compound; symmetry; case; theory; remark; result; observed
orthorhombic Ag2SnTe3; Imm2; -; DFT (PBEsol); -; formation enthalpy -0.08 eV atom⁻¹; -
orthorhombic germanium diselenide (GeSe2); Fdd2; (100) facet, 9.8 Å film; HSE06@PBE; -; computed band gap 1.88 eV; bulk GeSe2 (amorphous): optical gap 2.2 eV (optical absorption)
beta-iron monoboride(001); Pnma; 7.9 Å film; r2SCAN meta-GGA; -; "electronic DOS in a window of about ±0.2 eV centered on the Fermi energy 0.439 states/eV per atom; near-EF spin polarization -35.93 %; largest local magnetic moment (spin contribution) 2.491 μ_B"; -
SnGeS2; Pmc21; sheet, 2 layers; rev-vdW-DF2; doubtful; conduction band minimum below the vacuum level 3.32 eV; -
ZrVN2; P-3m1; Ta substituting for Zr, under -4.5% of biaxial strain in the (0001) plane (on the ordered crystal's own axes), 1 in 9; PET-MAD-S 1.6 (machine-learned potential); -; substitution energy E_sub 0.08 eV; -
hexagonal CaLiP; P-62m; -; r2SCAN meta-GGA; doubtful: it includes the strain energy of another functional's geometry; formation enthalpy -1.19 eV atom⁻¹; -
cubic Laves phase Ir2Sc; -; -; LAK; -; electronic DOS in a window of about ±0.4 eV centered on the Fermi energy 0.686 states/eV per atom; -
monoclinic GeN2OSi; Cm; neutral missing O atom (VO) (next to 2 Si), 30-atom cell, from the pure elements; MACE-MPA-0+D3(BJ) (machine-learned potential); -; formation energy 6.11 eV; -